{"compound": "γ-Ni2SiO4", "system": "Fe_Ni center, 1 in 8", "method": "r²SCAN", "ΔE_sub [eV]": -0.14}
{"compound": "Mg6Ir2Ag", "space_group": "P-3m1", "system": "Al substituting for Mg (next to 4 Ir and 10 Mg), 1 in 24", "method": "rev-vdW-DF2", "remark": "doubtful: it includes the strain energy of another functional's geometry", "ΔE_sub [eV]": -0.17}